| Formula | Symmetry | Theory | E_form [eV/atom] |
|---|---|---|---|
| Ti2TaRe5N12 | Amm2 | DFT (r2SCAN) | -0.65 |
| Bi11RuLa16Te4 | I4/mmm | r2SCAN+rVV10 | -1.35 |
| AlBe3AsTe3 | P3m1 | r2SCAN+rVV10 | -0.47 |
| Ti3O3N2 | Cmcm | hybrid DFT (HSE06) | -2.50 |
| scheelite-type VLuO4 | - | r2SCAN+U | -3.16 |
| Zr3NS4 | R-3m | DFT (r2SCAN) | -1.74 |
| NiTeSe | P3m1 | r2SCAN+rVV10 | -0.29 |
| NiSiTe | R-3m | DFT (r2SCAN) | -0.26 |